First-principles data

* AlAsGaSb [Pmc2_1], (010)-oriented surface, 7.2 Å thick film: PET-OMAD-S (machine-learned potential) surface energy 0.46 J/m²
* CdHgMg2Te8Zn4 [Amm2]: B1WC calculated band gap 1.90 eV
* GeHf2O8Si [I-4m2]: SOGGA elastic constant C44 98.45 GPa, Poisson's ratio (Hill average) 0.308, longitudinal speed of sound in a polycrystal 7.017 km/s, transverse speed of sound in a polycrystal 3.699 km/s, elastic Debye temperature 552.8 K
* KNa2NiO2 [I4/mmm]: optB88-vdW density of states within about 0.4 eV of the Fermi level 0.453 states/eV per atom, spin polarisation near the Fermi level -97.70 %, largest spin moment on one atom 0.714 μB
* N3W2, O atom occupying a N lattice site (3-fold site) in a sheet, 1 out of 21: DFT-LDA (remark: doubtful) work function 7.28 eV
* scheelite-type O4ScV [I4_1/a], Pt atom occupying a vanadium lattice site, 1 out of 4: r²SCAN lattice constant c 10.51 Å, mean distance from the doped site to its 4 nearest neighbours 1.932 Å, change in volume per atom 0.550 %
* Fe3Ta2Ti [P4/mmm]: r²SCAN (remark: doubtful) density of states within about 0.4 eV of the Fermi level 0.664 states/eV per atom, spin polarisation near the Fermi level 38.99 %, largest spin moment on one atom 1.508 μB
* C2GaO2ScY2 [P2/m]: SevenNet-0 (machine-learned potential) volume 15.0 Å³ per atom
* ordered Ta0.1875Nb0.8125 [Amm2], Sc atom occupying a Ta lattice site (next to 6 Nb and 2 Ta), 1 out of 6: GGA-PBEsol substitution energy 0.68 eV
* Sn4Ge4SSe7 [Pm], neutral S-on-Se antisite (site 5 of 5), 32-atom cell, from the pure elements: r²SCAN+rVV10 formation energy -0.16 eV
* Hf2Rh3Ti [P4/mmm]: optB88-vdW density of states within about 0.2 eV of the Fermi level 1.023 states/eV per atom
* In4IrRh2 [R-3m], (10-11)-oriented surface, 7.7 Å thick film: r²SCAN+SOC work function 4.13 eV
* Ba2GeO2S2 [P2_1/m], (010)-oriented surface, 6.1 Å thick film: HSE surface energy 0.28 J/m²
* ordered Si0.5Ge0.25Sn0.25 [Ama2], (100)-oriented surface, H-terminated 6.0 Å slab: DFT-LDA electron affinity 3.34 eV
* Ag2LiPSe4 [I-42m]: HSE formation energy -0.42 eV per atom
* As3Ga5InSb3 [Pmm2], neutral Sb vacancy (site 3 of 3), 24-atom host supercell: HSE (remark: doubtful) net spin moment of the cell 0.250 μB, largest spin moment on one atom 0.070 μB
* Al3Ga2RuSc3 [P31m], neutral native Ru interstitial, 27-atom host supercell: HSE density of states within about 0.4 eV of the Fermi level 0.346 states/eV per atom
* FeLiO4Si [Pc], neutral O vacancy (site 2 of 4), 28-atom host supercell: HISS (remark: doubtful) calculated widest gap near the Fermi level 2.680 eV
* Al2As3In2Sb [Amm2], Zn atom occupying an Al lattice site, 25% Zn substitution: rVV10 calculated gap between filled and empty levels 0.000 eV
* Ag2La6Zn [P-3m1]: SG4 (remark: doubtful: it includes the strain energy of another functional's geometry) formation energy -0.09 eV per atom
* TiCo3, (0001) film, about 8 Å thick, with Ta for the outermost Ti: GGA-PBEsol net magnetic moment 0.66 μB per atom
* Al2GeMgN4 [I-42m], (100)-oriented surface, 11.3 Å thick film: PBEsol+D3(BJ) ionization potential 6.02 eV
* In3Zr5 [Fmmm], (110)-oriented surface, 10.2 Å thick film: HSE work function 4.14 eV
* MgS2SeZn2 [Imm2], (100)-oriented surface, 5.8 Å thick film: GGA-PBEsol ionization potential 5.80 eV
* Y3Pd2Zn [P4/mmm], Co substituting for Pd, 1 in 8: AM05 (remark: doubtful: it includes the strain energy of another functional's geometry) substitution energy 1.56 eV
* LaNiP2Rh [P4/nmm], (100)-oriented surface, 8.1 Å thick film: HISS calculated band gap 0.00 eV
* LiAgAl2S4 [I-4], neutral Al vacancy (site 2 of 2), 32-atom cell: HSE (remark: doubtful: a missing or small moment may come from starting with too little spin, or none) calculated widest gap near the Fermi level 3.551 eV, calculated gap between filled and empty levels 0.000 eV
* La3YSb4 [Cmmm], neutral La vacancy (site 1 of 2), 32-atom cell, from the pure elements: DFT-LDA (remark: doubtful: it includes the strain energy of another functional's geometry) formation energy 5.55 eV
* Zr2TaTe6 [C2/m]: DFT-LDA density of states within about 0.4 eV of the Fermi level 0.493 states/eV per atom
* Cl2Sb5Se18Y25 [P1], far configuration: r²SCAN (remark: doubtful: the reference from which the result counts may be unsound) interaction energy of the pair (negative for attraction) -0.247 eV
* Al4Nb2Ni3Ru3 [P1], neutral Al vacancy (next to 5 Al, 1 Nb, 4 Ni and 4 Ru), 36-atom host supercell: HSE density of states within about 0.4 eV of the Fermi level 0.321 states/eV per atom
* W5Mo [P4/mmm], (110) surface, 8.9 Å film: r²SCAN surface energy 3.47 J/m²